DFT (r2SCAN) run on Ru2BeO [P3m1] finished: magnetic moment per atom = 0.00 Bohr magnetons per atom
r²SCAN+rVV10 run on full-Heusler Sr2AuBi(110) slab finished: surface energy = 0.67 J/m2
r²SCANh run on TiTaN3 [Ibca] finished: volume per atom = 11.0 Å^3/atom
r²SCAN+U run on Sr4NiO5 [Immm] finished: heat of formation = -2.66 eV per atom
hybrid DFT (HSE06) run on RhTaO4 [I4_1md] finished: calculated minimum direct energy gap = 2.75 eV, calculated band-gap energy (incl. SOC) = 2.72 eV
r²SCAN+U run on trirutile-type NiTa2O6 finished: density = 8.41 g cm⁻³
DFT (r2SCAN) run on AuIn2GaO5 [P63/mmc] finished: volume per atom = 12.9 Å^3/atom
r²SCAN+rVV10 run on SnNbF6 [R-3] finished: density = 4.63 g cm⁻³, signed distance to the hull of all other phases (positive above) = 60 meV per atom, E_coh = 4.88 eV per atom, DOS(E_F) = 0.01 per eV per atom
r²SCAN+rVV10 run on Si2Sb3 [C2/m] finished: calculated band gap = 0.21 eV
r²SCAN+U run on Cu4SiO6 [C222] finished: highest magnetic moment on any atom = 0.67 Bohr magnetons, μ_0M_s = 0.00 T, ferromagnetic stabilization energy relative to the lowest competing magnetic order = -23.9 meV per magnetic atom
r²SCANh run on FeIn2Th4RuAs2O10 [P-4m2] finished: calculated minimum direct energy gap = 0.25 eV, density = 8.22 g cm⁻³, signed distance to the hull of all other phases (positive above) = 129 meV per atom
DFT (r2SCAN) run on ScIn3O6 [P1] finished: density = 6.29 g cm⁻³, signed distance to the hull of all other phases (positive above) = 14 meV per atom, E_coh = 5.17 eV per atom
hybrid DFT (HSE06) run on Fe5O8 [P43212] (remark: the magnetic order is undecided) finished: magnetic moment per atom = 0.31 Bohr magnetons per atom
DFT (r2SCAN) run on CaZr5C3 [P1] finished: volume per atom = 18.3 Å^3/atom
DFT (r2SCAN) run on Mn2SiO4 [I4/mmm] finished: highest magnetic moment on any atom = 4.06 Bohr magnetons, μ_0M_s = 0.00 T, ferromagnetic stabilization energy relative to the lowest competing magnetic order = -41 meV per magnetic atom [experimental value: Mn2SiO4 (orthorhombic, Pnma): ordered moment = 5 μB (for Mn, 4.2 K)]
r²SCAN+rVV10 run on Rh3SbTe5 [Pmn2_1] finished: volume per atom = 23.5 Å^3/atom
r²SCAN+rVV10 run on InSiPS2 [P2_1/c] finished: heat of formation = -0.55 eV per atom
r²SCAN+U run on FeInMoO6 [P2_1] finished: density = 5.17 g cm⁻³, signed distance to the hull of all other phases (positive above) = 81 meV per atom
r²SCAN+rVV10 run on GeTeSe [P21/c] finished: heat of formation = -0.15 eV per atom
r²SCAN+U run on Mg11V5O16 [Pm] finished: density = 4.23 g cm⁻³, signed distance to the hull of all other phases (positive above) = 5 meV per atom
G0W0 from HSE06 with spin-orbit coupling run on Bi2PoTe2 [C2/m], start: HSE06 finished: class margin from G₀W₀ quasiparticle energies = 0.53 eV, E_inv (G0W0, negative for inverted bands) = -0.94 eV, lasting inversion energy from one-shot GW = -0.53 eV
DFT (r2SCAN) run on Ni9Sn [P4/m] finished: magnetic moment per atom = 0.50 Bohr magnetons per atom
DFT (r2SCAN) run on HfAl3Si [Cmcm] finished: density = 5.87 g cm⁻³, signed distance to the hull of all other phases (positive above) = 152 meV per atom, E_coh = 4.56 eV per atom, DOS(E_F) = 0.57 per eV per atom
r²SCAN+rVV10 run on B2 RuGa finished: density = 10.61 g cm⁻³, E_coh = 5.20 eV per atom, DOS(E_F) = 0.864 per eV per atom